{"formula": "monoclinic CdPb₂O₂Cl₂", "sg": "No. 12", "case": "two-dimensional crystal, 2 layers", "xc": "LAK", "computed minimum direct band gap [eV]": 3.159}
{"formula": "(100)-oriented monoclinic ordered CuIn₀.₅Al₀.₅SSe surface", "sg": "No. 5", "case": "8.3 Å film", "xc": "DFT-PBEsol", "computed minimum direct band gap [eV]": 1.084}